Calculated properties

| Crystal | Space group | Theory | Remark | Result |
|---|---|---|---|---|
| Ag₃Al₂CuNi₂ | Pmm2, orthorhombic | r2SCAN+rVV10 | doubtful: it includes the strain energy of another functional's geometry | mixing enthalpy with respect to Pmm2 Cu₃Ag₃Al₂ and Pmm2 Ni₃Ag₃Al₂ -9.47 meV atom⁻¹ |
| Mg₃Ni₄Sr₂Zn₃ | Cmmm, orthorhombic | BLYP | - | computed VBM–CBM gap 0.0 eV |